First-principles data

With RPBE//rev-vdW-DF2, we obtain for MoO₂F₂* dissociation to MoOF₂* + O* on B/Mo(110) with 23.2 B atoms/nm² (A = 1.12 nm²) an activation barrier relative to the adsorbed reactant of 0.60 eV.
With transition-state theory on rev-vdW-DF2 with r2SCAN+rVV10's prefactor, we obtain for an Au adatom on bare TaC(100) (remark: the same calculation in r2SCAN+rVV10 missed its lab check on barriers; only a scale, as the barrier is under 3 kT) a k_hop per path along the easiest direction (T = 25 °C) of 8.1e+10 s⁻¹, a k_hop per path along the easiest direction (T = 100 °C) of 1.4e+11 s⁻¹, a k_hop per path along the easiest direction (T = 250 °C) of 2.6e+11 s⁻¹ and a k_hop per path along the easiest direction (T = 400 °C) of 3.7e+11 s⁻¹.